{"compound": "Nb(CH₃O)₅ + HCl → Nb(CH₃O)₄Cl + CH₃OH protolysis transition state in the gas phase", "system": "singlet pathway", "method": "ωB97X-D3(BJ)", "imaginary frequency ν‡ (absolute value) [cm^-1]": 21, "Hirshfeld fragment charge (first reactant) [e]": 0.35}
{"compound": "the transition state of the gas-phase abstraction Ga(C2H5)3 + Br → Ga(CH3CH)(C2H5)2 + HBr", "system": "doublet path", "method": "ωB97X-D3(BJ)", "imaginary frequency ν‡ (absolute value) [cm^-1]": 128, "d(Ga–Br) of the additional bond between the reactants [angstrom]": 3.00, "Ga-Br Mayer bond order (extra bond between the reactants)": 0.16, "Hirshfeld fragment charge (first reactant) [e]": -0.03, "net unpaired spin population on the atoms from the first reactant": 0.97}
{"compound": "SiHCl₂OH + H₂O → SiCl₂(OH)₂ + H₂ protolysis transition state in the gas phase", "system": "singlet pathway", "method": "ωB97X-D3(BJ)", "imaginary frequency ν‡ (absolute value) [cm^-1]": 1335, "d(Si–H) of the additional bond between the reactants [angstrom]": 1.85, "Si-H Mayer bond order (extra bond between the reactants)": 0.18, "Hirshfeld fragment charge (first reactant) [e]": -0.16}
{"compound": "transition state of the gas-phase ligand exchange Si(CH3)3(N(CH3)2) + SiCl(CH3)3 → SiCl(CH3)2(N(CH3)2) + Si(CH3)4", "system": "singlet pathway, elementary step 2 of 2", "method": "ωB97X-D3(BJ)", "imaginary frequency ν‡ (absolute value) [cm^-1]": 156, "d(H–Cl) of the additional bond between the reactants [angstrom]": 2.03, "H-Cl Mayer bond order (extra bond between the reactants)": 0.17, "Hirshfeld fragment charge (first reactant) [e]": 0.30}
{"compound": "transition state of the gas-phase ligand exchange Si(CH3)3(N(CH3)2) + GeH4 → SiH(CH3)2(N(CH3)2) + GeH3CH3", "system": "singlet pathway", "method": "ωB97X-D3(BJ)", "imaginary frequency ν‡ (absolute value) [cm^-1]": 424, "d(Si–Ge) of the additional bond between the reactants [angstrom]": 2.77, "Si-Ge Mayer bond order (extra bond between the reactants)": 0.29, "Hirshfeld fragment charge (first reactant) [e]": -0.03}
{"compound": "transition state of the gas-phase abstraction Rh(C2H4)2(acac) + O → Rh(CH3C(O)CHC(CH2)O)(C2H4)2 + OH", "system": "triplet path; acac: acetylacetonate", "method": "ωB97X-D3(BJ)", "imaginary frequency ν‡ (absolute value) [cm^-1]": 1578, "Hirshfeld fragment charge (first reactant) [e]": 0.13, "net unpaired spin population on the atoms from the first reactant": 0.52}
{"compound": "gas-phase ligand-exchange TS for BH₂CH₃ + SiH₄ → BH₃ + SiH₃CH₃", "system": "singlet pathway", "method": "ωB97X-D3(BJ)", "imaginary frequency ν‡ (absolute value) [cm^-1]": 221, "d(B–Si) of the additional bond between the reactants [angstrom]": 2.27, "B-Si Mayer bond order (extra bond between the reactants)": 0.33, "Hirshfeld fragment charge (first reactant) [e]": -0.07}
{"compound": "transition state of the gas-phase ligand exchange MoCp2Cl2 + AlH3 → MoHCpCl2 + AlH2Cp", "system": "on the triplet potential energy surface, elementary step 1 of 2", "method": "ωB97X-D3(BJ)", "imaginary frequency ν‡ (absolute value) [cm^-1]": 60, "d(Mo–Al) of the additional bond between the reactants [angstrom]": 2.86, "Mo-Al Mayer bond order (extra bond between the reactants)": 0.38, "Hirshfeld fragment charge (first reactant) [e]": 0.10, "net unpaired spin population on the atoms from the first reactant": 1.94}